{"compound": "gaseous COS", "system": "name: carbonyl sulfide", "method": "B2GP-PLYP-D3(BJ)//ωB97X-D3(BJ)", "vertical ionization energy [eV]": 11.29, "adiabatic ionization energy [eV]": 11.13}
{"compound": "gaseous TeHI", "system": "name: hydridoiodotellurium", "method": "r²SCAN-D4//ωB97X-D3(BJ)", "remark": "not checked against measurements", "vertical ionization energy [eV]": 8.32, "adiabatic ionization energy [eV]": 8.36, "adiabatic electron affinity [eV]": 2.09}